According to DFT (r2SCAN), SrAcCuO$_4$ in #63 has a spacing between the uppermost valence band and the next one of like spin of 0.22 eV.
According to r2SCAN+U, Na$_4$PuMo$_4$O$_{16}$ in #88 has an E$_{form}$ of -2.3 eV atom⁻¹.
At the r2SCAN+rVV10 level, BiFrO2 in #15 shows a valence-band separation E$_{v1}$ − E$_{v2}$ of 0.51 eV.
At the DFT (r2SCAN) level, RbLa(SO4)2 in P2/c shows an E$_{form}$ of -2.3 eV atom⁻¹.
At the DFT (r2SCAN) level, YNiIn$_4$ in #63 shows an Y 4d PDOS at E$_F$ (states/eV/Y atom) of 0.50, a Ni 3d PDOS at E$_F$ (states/eV/Ni atom) of 0.30, an In 5s PDOS at E$_F$ (states/eV/In atom) of 0.049 and an In 5p PDOS at E$_F$ (states/eV/In atom) of 0.18.
According to hybrid DFT (HSE06), C$_6$H$_{14}$N$_8$NiO$_2$ in #14 has a calculated E$_g$ (direct) of 3.04 eV and a calculated energy gap including spin-orbit interaction of 2.88 eV.
According to DFT (r2SCAN), LuAl$_3$C$_3$ in #194 has a ratio of bulk modulus to shear modulus of 1.13, a longitudinal sound velocity v$_L$ of 8.11 km s⁻¹, a transverse sound velocity of 5.16 km s⁻¹, a v$_m$ of 5.67 km s⁻¹, a Debye temperature of 736 K and a minimum phonon thermal conductivity of 1.9 W/mK.
According to hybrid DFT (HSE06), CsMnCl$_3$ in #166 has a calculated E$_g$ (direct) of 5.37 eV.
According to DFT (r2SCAN), YCuZnGa$_2$ in #119 has a V$_{zz}$ at the Zn nucleus of -1.37 ×10²¹ V/m², an EFG asymmetry parameter η at the Zn site of 0.00, an absolute value of eQV_zz/h at the zinc nucleus of 4.04 MHz, a maximum zinc nuclear quadrupole resonance (NQR) frequency of 1.21 MHz, a V$_{zz}$ at the Ga nucleus of 2.06 ×10²¹ V/m² and an EFG asymmetry parameter η at the Ga site of 0.29.
According to r2SCAN+U, Yb2Co3O8 in C2 has a hole mass along an axis tilted 21° from [10−1] of 3.4 m₀, a hole mass along an axis tilted 21° from [101] of 5.6 m₀ and a m$_h$* (∥ b) of 28 m₀.
At the r2SCAN+U+rVV10 level, IrVI$_6$ in #162 shows a mean atoms-in-molecules (AIM) charge on Ir of 0.14 e, a mean atoms-in-molecules (AIM) charge on V of 1.41 e and a mean atoms-in-molecules (AIM) charge on I of -0.26 e.
According to DFT (r2SCAN), Sc4AgAu2Ga in R-3m has a R at λ = 450 nm of 43 %, a R at λ = 550 nm of 39 %, a R at λ = 633 nm of 41 % and a R at λ = 650 nm of 40 %.